First-principles data

Compound & Symmetry & System & Method & Result \\
\hline
Al$_{2}$Ru$_{4}$TaTi(11$\bar{2}$0) surface & R$\bar{3}$m & 4.3 Å thick film & DFT (PBEsol) & mean distance to the nearest neighbour 2.489 Å; distance between the film's outermost nuclei 2.261 Å; shortest distance between two atoms 2.428 Å \\
MgGeO$_{3}$ ilmenite(0001) surface & - & 9.2 Å thick film & DFT (PBEsol) & mean distance to the nearest neighbour 1.903 Å; distance between the film's outermost nuclei 7.391 Å; shortest distance between two atoms 1.855 Å \\
IrPd2NiGe2 & P4/nmm & (100) surface, 5.6 Å film & DFT (PBEsol) & mean distance to the nearest neighbour 2.410 Å; distance between the film's outermost nuclei 4.083 Å; shortest distance between two atoms 2.331 Å \\
FeCl$_{2}$ & R$\bar{3}$m & sheet, thickness of 4 layers & rev-vdW-DF2 & mean distance to the nearest neighbour 2.449 Å; height between the outermost atoms 20.52 Å; mean spacing of the layers 5.898 Å \\
MoTa(0 1 0) surface & Cmmm & 9.3 Å thick film & DFT (PBE) & mean distance to the nearest neighbour 2.742 Å; distance between the film's outermost nuclei 6.994 Å; shortest distance between two atoms 2.717 Å \\
MoLiC$_{2}$(11$\bar{2}$0) surface & R$\bar{3}$m & 9.2 Å thick film & r2SCAN meta-GGA & mean distance to the nearest neighbour 1.993 Å; distance between the film's outermost nuclei 7.896 Å; shortest distance between two atoms 1.877 Å \\
BiAsSeTe$_{2}$ & R3m & sheet, thickness of 2 layers & PBE+D3(BJ) & mean distance to the nearest neighbour 2.910 Å; height between the outermost atoms 16.63 Å; mean spacing of the layers 9.691 Å \\
chalcopyrite CuInSe2 & I-42d & (110) surface, 8.2 Å film & DFT (PBEsol) & mean distance to the nearest neighbour 2.406 Å; distance between the film's outermost nuclei 6.668 Å; shortest distance between two atoms 2.312 Å \\
ordered HgS$_{0.5}$Te$_{0.5}$(11$\bar{2}$0) surface & R3m & 4.4 Å thick film & r2SCAN meta-GGA & mean distance to the nearest neighbour 2.564 Å; distance between the film's outermost nuclei 3.046 Å; shortest distance between two atoms 2.481 Å \\
Zr$_{2}$Si(1 0 0) surface & I4/mcm & 6.6 Å thick film & DFT (PBEsol) & mean distance to the nearest neighbour 2.696 Å; distance between the film's outermost nuclei 5.042 Å; shortest distance between two atoms 2.631 Å \\
Sb$_{2}$SeTe$_{2}$ & R3m & sheet, thickness of 2 layers & PBE+D3(BJ) & mean distance to the nearest neighbour 2.952 Å; height between the outermost atoms 17.04 Å; mean spacing of the layers 9.780 Å \\
AgBaAs(11$\bar{2}$0) surface & P6$_{3}$/mmc & 6.8 Å thick film & r2SCAN meta-GGA & mean distance to the nearest neighbour 2.809 Å; distance between the film's outermost nuclei 4.798 Å; shortest distance between two atoms 2.544 Å \\